With PET-OMat-S (machine-learned potential), we obtain for monoclinic ordered NiGe0.375Si0.625 (space group Cm, No. 8) (uniaxial strain ∥ [010]: -1.6%) a mean atomic volume of 12.7 Å³/atom.
Calculations on monoclinic SnSi5 (tin silicide) (space group C2/m, No. 12) (-1.5% biaxial strain parallel to (100)) with DFT (LDA) yield a lattice constant a of 13.18 angstrom, a length of lattice vector b of 3.887 angstrom, a lattice parameter c of 11.03 angstrom, a density of 3.356 g/cm³, a nearest-neighbor distance averaged over all atoms of 2.356 angstrom and a minimum first-shell distance around Si of 2.286 angstrom.